r²SCAN+rVV10 gives the (001) surface of KInS (space group Cmcm) (15.0 Å film) a γ_surf of 0.30 J m⁻².
DFT (r2SCAN) gives MgCdZnSeS2 (space group C2, monoclinic) (remark: doubtful: it includes the strain energy of another functional's geometry) a ΔH_f of -1.10 eV atom⁻¹.